DFT results

Zn3STe2 in P63mc, hexagonal, Se(S), 1 out of 8 | r2SCAN | lattice parameter along the a axis: 4.165 Å | c-axis length: 20.49 Å | average bond length at the dopant site (4 nearest neighbors): 2.529 Å | relative change in mean atomic volume: 0.540 %
IrRh2In3, (010) thin film, ~13 Å slab cut parallel to {110} of the cubic parent structure, with Tl occupying the outermost In sites | PBEsol | E_vac − E_F: 4.62 eV
Mg6CdZnO8 in Cmmm, orthorhombic | PBEsol | calculated max. energy gap near E_F: 1.814 eV | calculated HOMO-LUMO gap: 1.814 eV
AuGaS2(0 1 0) surface in Cc, monoclinic, 12.6 Å slab | HISS | calculated E_gap: 2.97 eV